DFT results

CaCu3Ga2Sb2O12 (Pn-3), 121Sb Mössbauer spectrum / DFT (r2SCAN) / Sb isomer shift δ (vs. InSb) 8.19 mm/s / Sb Mössbauer quadrupole coupling constant e²qQ 0.57 mm/s / zz component of the Sb electric-field-gradient tensor in its principal axis system -1.31 ×10²¹ V/m² / electric field gradient asymmetry η at the antimony nucleus 0.00
C6H3OP (Pnma) / hybrid DFT (HSE06) / calculated direct band gap 4.75 eV / calculated SOC-corrected band gap 4.75 eV
Sc-Co-Ru compound ScCoRu (Imma) / DFT (r2SCAN) / ⟨q_Bader⟩(Sc) 1.55 e / ⟨q_Bader⟩(Co) -0.45 e / ⟨q_Bader⟩(Ru) -1.10 e
actinium protactinium neptunium oxide AcPa2NpO8 (I-4m2) / hybrid DFT (HSE06) / calculated band gap Eg 1.11 eV
thallium barium tin selenide Tl2BaSn2Se4 (C2/m) / r2SCAN+rVV10 / formation energy -0.84 eV per atom
BrCrO4Tl (C2/m) / DFT (r2SCAN) / zz component of the Br electric-field-gradient tensor in its principal axis system -37.2 ×10²¹ V/m² / electric field gradient asymmetry η at the bromine nucleus 0.45 / unsigned quadrupole coupling constant (QCC) of Br 277 MHz / highest nuclear quadrupole resonance frequency of bromine 143 MHz
CrSe2 (P-3m1) / r2SCAN+rVV10 / density of states at the Fermi level 0.49 per eV per atom
Cs2Mg(SCN)4·2H2O (C2/c) / r2SCAN+rVV10 / formation energy -0.68 eV per atom